Computed values

ScAlGe, thin (100)-oriented layer, approximately 8 Å thick, indexed in the ordered unit cell, with In on the outermost Al sites | r2SCAN | density of states within about 0.2 eV of the Fermi energy: 0.451 states/eV per atom
MgCdZn₈Te₁₀ (P1), point defect Hᵢ⁰, simulation box of 40 atoms | r2SCAN+D3(BJ)-ATM (remark: doubtful) | calculated maximum bandgap in the neighbourhood of the Fermi energy: 0.906 eV
TaVRuAl (F4̄3m), (110) facet, t_film = 8.7 Å | r2SCAN | density of states within about 0.2 eV of the Fermi energy: 0.624 states/eV per atom | DOS spin polarization near E_F: 9.76 % | max. atomic spin moment m_s: 2.338 Bohr magnetons
YCuMnTe₃ (Cmcm) | r2SCAN+rVV10 | density of states within about 0.4 eV of the Fermi energy: 0.095 states/eV per atom | DOS spin polarization near E_F: 25.97 % | max. atomic spin moment m_s: 4.301 Bohr magnetons
MgHgI₂ (R3̄m) | SevenNet-l3i5 (machine-learned potential) (remark: doubtful: it relaxed to a cell whose proportions differ from the given one's by over 8%) | elastic tensor component C11: 19.72 GPa | elastic tensor component C12: 6.33 GPa | elastic tensor component C13: 3.31 GPa | elastic tensor component C33: 17.43 GPa | elastic tensor component C44: 0.00 GPa
Sc₄HfCu₅ (P4/mmm) | r2SCAN | heat of formation: -0.24 eV/atom
Nb₃WMo₈ (Immm), (001) facet, t_film = 14.2 Å | r2SCAN+SOC | electron work function: 4.09 eV
SrNbIr2Al (I-4m2), W substituting for Nb, 1 in 5 | r2SCAN | density of states within about 0.4 eV of the Fermi energy: 0.764 states/eV per atom
BiGaO₃ (Cm), point defect V_{Bi}⁰, vs. pure elements, 30 atoms/cell | HSE06 | ΔE_f: 6.41 eV
Ca3Y (P4/nmm), (100) surface, 9.4 Å film | r2SCAN+SOC | electron work function: 2.79 eV
La3InGe (Fmmm) | LDA | density of states within about 0.4 eV of the Fermi energy: 0.907 states/eV per atom
ReWCr₁₀ (P1̄) | optB88-vdW | density of states within about 0.4 eV of the Fermi energy: 0.881 states/eV per atom
Ge₇Si₄C (Cm) | vdW-DF3-opt2 | density of states within about 0.4 eV of the Fermi energy: 0.084 states/eV per atom
Ba₃SrCa₂ (P4/mmm) | PBEsol | lowest Γ-point phonon frequency excluding acoustic modes (imaginary reported as negative): 42.17 1/cm
TiNb, thin (110)-oriented layer, thickness ≈ 14 Å, Fe substituted for the outermost Nb | LDA | electron work function: 3.64 eV
Mg₁₅Si (P6̄m2), point defect V_{Mg}⁰ (site 4 of 5), supercell of 48 atoms, under silicon-rich conditions | PET-OMAD-S (machine-learned potential) | ΔE_f: 0.63 eV